DFT results

- intermediate of the gas-phase ligand exchange Mo(CH2CHCH2)Cp(CO)2 + TiCl4 → MoCpCl(CO)2 + Ti(CH2CHCH2)Cl3, singlet state, old and new bonds both present: PBE0-D3(BJ)//ωB97X-D3(BJ) (remark: not checked against measurements) enthalpy change from the free reactants at 298 K 70.6 kJ/mol